Computed values

C₀.₆₁B₀.₂₄N₀.₁₅ glass (ρ = 3.048 g/cm³) / r²SCAN+rVV10 (remark: a learned potential made the glass; the glass is under strong stress; this method failed its lab check; its conductivities tend to be low) / Allen–Feldman (AF) thermal conductivity at T = 300 K 2.11 W m-1 K-1 / thermal diffusivity at 300 K 0.953 mm²/s